Calculated properties

Q: What does HSE06 hybrid DFT give for the (110) facet of SrCa₂Al (space group P4mm) (5.4 Å thick film) (remark: doubtful: it includes the strain energy of another functional's geometry)?
A: The surface energy is 0.50 J/m2.

Task: estimate the HSE06 hybrid DFT result for the (101) facet of La₂Pd₂O₅ (space group P4₂/m) (8.5 Å thick film).
Answer: surface energy 1.33 J/m2

Q: What does PBEsol+SOC give for a (001) film of CeTeCl (about 8 Å thick, with Se for the outermost Te)?
A: The calculated band gap is 0.00 eV.

Task: estimate the DFT (PBEsol) result for W substituting for In (site 1 of 2) in InSb-IV (space group Cmcm) (1 out of 12) (remark: doubtful: the cells may differ in a second way, such as a distortion that only some of them made, so their differences needn't come from the stated change).
Answer: density of states within about 0.4 eV of the Fermi level 0.458 states/eV per atom

Q: What does HISS give for the (11-20) surface of La2PtPd (space group R-3m) (6.3 Å film)?
A: The calculated band gap is 0.00 eV.

Q: What does vdW-DF-C09 give for a (100) film of VZnGa2 (about 9 Å thick)?
A: The net moment is 0.14 μB/atom.

Q: What does r2SCAN meta-GGA give for a neutral Ge vacancy defect in Ca₂Zn₂SiGe (space group P-6m2) (24-atom supercell)?
A: The density of states within about 0.4 eV of the Fermi level is 0.330 states/eV per atom.

Q: What does DFT (PBEsol) give for Sr3PdSn3Bi2 (space group P-62m)?
A: The energy of formation is -0.70 eV/atom.